Computed values

alpha-PbO2-type O2Sn (space group Pbcn)
functional: r2SCAN
optical dielectric constant: 4.21
lattice contribution to the static dielectric constant: 7.44
index of refraction: 2.05
linear birefringence: 0.042
optical reflectivity at photon energies below Eg: 0.119
electronic polarizability αe: 4.39 Å³ per formula unit
experiment: O2Sn (cassiterite (rutile), P42/mnm): size of the birefringence = 0.097 (at 589 nm); O2Sn (rutile, P42/mnm): electronic permittivity = 3.92 (low temperature), refractive index = 2.006

AgO6TeTi (space group C2/c)
functional: HSE06
optical dielectric constant: 5.27
index of refraction: 2.30
linear birefringence: 0.191
optical reflectivity at photon energies below Eg: 0.155
electronic polarizability αe: 15.7 Å³ per formula unit

S5V3 (space group P1)
functional: r2SCAN+U and PBEsol+U
optical dielectric constant: 29.4
lattice contribution to the static dielectric constant: 7.97
index of refraction: 5.42
linear birefringence: 2.932
optical reflectivity at photon energies below Eg: 0.474
electronic polarizability αe: 31.0 Å³ per formula unit

Fe2GeS4 (space group Pnma)
functional: r2SCAN and HSE06
optical dielectric constant: 6.91
lattice contribution to the static dielectric constant: 4.77
index of refraction: 2.63
linear birefringence: 0.187
optical reflectivity at photon energies below Eg: 0.201
electronic polarizability αe: 20.7 Å³ per formula unit